Ga1 Rh2 Ta1 (P4/mmm) | DFT-PBEsol | frequency of the lowest Γ-point optical mode (negative values denote imaginary frequencies) 124.1 1/cm | phonon contribution to the basal-plane electrical resistivity at 300 K 11.94 uOhm cm | c-axis electron-phonon resistivity at 300 K 10.24 uOhm cm | λep 0.445 | mean free path of electrons at 300 K 11.14 nm
LaCu4Zn2 (I4/mmm) | DFT-PBEsol | frequency of the lowest Γ-point optical mode (negative values denote imaginary frequencies) 101.2 1/cm | phonon contribution to the basal-plane electrical resistivity at 300 K 18.75 uOhm cm | c-axis electron-phonon resistivity at 300 K 14.47 uOhm cm | λep 0.369 | mean free path of electrons at 300 K 7.551 nm
As1 Ga3 N3 Sc1 (P3m1) | DFT-PBEsol | frequency of the lowest Γ-point optical mode (negative values denote imaginary frequencies) 51.16 1/cm
SeTe2 (P1), +1% biaxial strain in the (001) plane, other dimensions held | r2SCAN+D3(BJ) | frequency of the lowest Γ-point optical mode (negative values denote imaginary frequencies) 46.29 1/cm